silicon (100) surface in the 2×1 reconstruction with one hydrogen atom at each end of every dimer, etch step F2(g) → F (on a further Si and a further Si) + F (on the site's own Si), with the surface's Si-Si parted (the first reaction of F2 near the Si-Si dimer bond of (*Si)2(*SiH)SiH; biaxially strained by +2%), cell area 1.23 nm² | HSE06-D3(BJ)//r2SCAN+rVV10 (remark: not checked against measurements) | reaction energy from separated reactants to product: -5.70 eV
amorphous oxide with a metal composition of In:Ga:Zn = 4:1:1, In atom (bonded to 6 O at 2.10 to 2.28 Å), undefected host, quenched structure no. 5 | LAK on r2SCAN geometries (remark: such values missed their lab check, which had only other elements; a learned potential made the glass) | C_Q(¹¹⁵In): -203 MHz
InGaZnO4 (indium gallium zinc oxide) (P2/m), Sn–O defect pair (Sn_In–O_i), ordered-cation cell, In site, coordination number 6 (O), d_avg = 2.19 Å, M = 1 μB (q = 0), M = 0 μB (q = -1) | r2SCAN (remark: one charge is never the lowest (negative U); a lower electronic state was found; it has rearranged away from the named sites; the pair isn't bound at some charges; the carrier changes its orbital on the way; one vibration describes it poorly; such barriers missed their lab check, and real ones can be far lower) | E_b,n (classical, CC diagram, q = 0 before capture): 0.38 eV
pristine Pd(111) surface, reaction MoCl5 → MoCl4* + Cl* (dissociative adsorption), 1.05 nm² supercell | transition-state theory on rev-vdW-DF2//r2SCAN+rVV10 (remark: r2SCAN+rVV10 missed its lab check on barriers; its electronic state is in doubt) | base-10 logarithm of the rate constant (s⁻¹) at 100 °C, with the adsorbed state as the initial state: 11.5 | base-10 logarithm of the rate constant (s⁻¹) at 200 °C, with the adsorbed state as the initial state: 11.8 | base-10 logarithm of the rate constant (s⁻¹) at 300 °C, with the adsorbed state as the initial state: 12.0 | base-10 logarithm of the rate constant (s⁻¹) at 400 °C, with the adsorbed state as the initial state: 12.1
bare 4H-SiC(11-20), recoil ejection of Si from the surface, 1.07 nm² slab at 0 K, Si launched at 14.0 eV along the outward normal from 0.23 Å below the top atom, 3 bonds to substrate C, single run | r2SCAN molecular dynamics | local magnetic moment in the atomic spheres of the Si at 5.59 fs: 0.00 Bohr magnetons | local magnetic moment in the atomic spheres of the Si at 11.55 fs: 0.26 Bohr magnetons | local magnetic moment in the atomic spheres of the Si at 16.89 fs: 0.00 Bohr magnetons | local magnetic moment in the atomic spheres of the Si at 23.88 fs: 0.07 Bohr magnetons | local magnetic moment in the atomic spheres of the Si at 32.11 fs: 0.24 Bohr magnetons | local magnetic moment in the atomic spheres of the Si at 42.21 fs: 0.35 Bohr magnetons
rupture of the Ti–O bond of Ti(OH)3-OTi(OH)3 (a molecular model of TiO2) on attack by acetic acid in water, microsolvated by 3 extra waters, 1 mol/L etchant, metal binds the entering ligand first | LC-ωPBE-D3(BJ)/SMD//B3LYP-D4 (remark: this method missed its lab check; no saddle was found, so a constrained structure stands in for it; includes the metal's uptake of water; the metal may hold too few waters; forms with a further bridge, which can be much lower, were left out) | relative Gibbs energy of TS3 (Ti-O scission, 25 °C, separated reactants = 0): 17.7 kJ mol⁻¹
outward H diffusion at RhAl(110) (Al/Rh termination), initial state: most stable site 2.15–4.3 Å deep, final state: most stable subsurface site down to 2.15 Å, moving atom: the most weakly adsorbed of 8 H per cell (10.6 nm⁻²), others remain adsorbed | BEEF-vdW on rescaled rev-vdW-DF2 geometries (remark: not checked against measurements; not the effective barrier, as the route passes a lower minimum that would trap the atom) | transition-state energy relative to the initial state, excluding zero-point energy: 0.15 eV
planar-constrained hexagonal h-Al0.67Sc0.33N with 2.08% of the cations replaced by Mg and 2.08% by Si, zero stress, one Al30Sc16SiMgN48 special quasirandom structure (SQS) | r2SCAN+rVV10 (remark: not checked against measurements) | ΔE vs. wurtzite (B4): 75.0 meV per formula unit